First-principles data

RbKPdTe2 (Imm2), wavelength: 10600; at 10600 nm, r2SCAN carried to HSE06's gap by Miller's rule; largest phase-matched effective d at 10600 nm: 0.87 pm/V; phase-matched d²/n³ at 10600 nm: 0.07 pm²/V²; powder's d at 10600 nm: 1.69 pm/V; largest d for like polarisations at 10600 nm: 2.76 pm/V